When orthorhombic CaVO$_3$F (Pnma) is calculated with DFT-r2SCAN, the net magnetic moment is 0.00 μB per atom.

When orthorhombic MnFe$_4$Ga (Cmmm) is calculated with DFT-PBEsol, the bulk modulus is 206 GPa.

When GaTa3N6 (P21/m) is calculated with DFT-r2SCAN, the net magnetic moment is 0.00 μB per atom.

When tetragonal Mn$_4$IrPd$_3$(100) (P4mm) is calculated with DFT-r2SCAN, the surface energy is 1.83 J/m².